Computed values

[DFT (PBE)] Cu2GaAlO4 (space group P-3m1, no. 164) (remark: without LO-TO splitting): maximum zone-center phonon frequency (no LO-TO splitting) = 747 cm-1